First-principles data

transition-state theory on r2SCAN+rVV10 predicts that the reaction [C4H9S]* + AlHMe2 → Me* + [C4H9S]AlHMe (AlHMe2 = hydridodimethylaluminium) at a full inhibitor layer of butanethiol (bound by BuSH → C4H9S* + ½ H2; 5.6 per nm²) on bare (100) face of TiN (cell footprint 1.78 nm², gas pressure set to 10 Pa) (remark: not checked against measurements; from a constrained structure, not a true saddle; other bonds change too; the reference layer relaxed to a lower form; the top may be a constrained point on the way into the layer; with estimated vibrations) has a base-10 logarithm of the reactive sticking coefficient, 250 °C of -13.4.
transition-state theory on HSE06-D3(BJ)//r2SCAN+rVV10 predicts that the reaction O-H* + Mn(iPr-amd)2 → O-Mn(iPr-amd)* + HiPr-amd (Mn(iPr-amd)2 = bis(N,N'-diisopropylacetamidinato)manganese) on a-SiO2 slab with 4.1 surface OH per nm² (cell footprint 1.45 nm², gas pressure set to 10 Pa) (remark: r2SCAN+rVV10 missed its lab check on sticking probabilities; an upper limit; no saddle was found; one patch of a glass that a learned potential made; the slab has a lower form) has a base-10 logarithm of the reactive sticking coefficient, 250 °C of 0.0.
transition-state theory on r2SCAN+rVV10 gives the reaction HfCl4 → HfCl3* + Cl* at a full inhibitor layer of trimethoxy(propyl)silane (bound by Si(nPr)(OMe)3 → SiC6H15O3* + ½ H2; 1.9 per nm²) on pristine Ru(0001) (cell footprint 1.57 nm², gas pressure set to 10 Pa) (remark: not checked against measurements; from a constrained structure, not a true saddle; the inhibitors move aside, over an unknown barrier; the top may be a constrained point on the way into the layer; with estimated vibrations) a base-10 logarithm of the reactive sticking coefficient, 250 °C of -1.8.
transition-state theory on r2SCAN+rVV10 predicts that the reaction AlCl3 → AlCl2* + Cl* at a full inhibitor layer of (dimethylamino)trimethylsilane (bound by SiMe3(NMe2) → SiC5H14N* + ½ H2; 2.0 per nm²) on bare Mo(110) (1.54 nm² cell, gas at 10 Pa) (remark: not checked against measurements; a higher saddle may lie on the way; the inhibitors move aside, over an unknown barrier; with estimated vibrations) has a base-10 logarithm of the reactive sticking coefficient, 250 °C of 0.0.